Sc$_2$SnHfO$_6$ (space group R$\bar{3}$), at 3 GPa by DFT-r2SCAN => CBM effective mass 0.96 m₀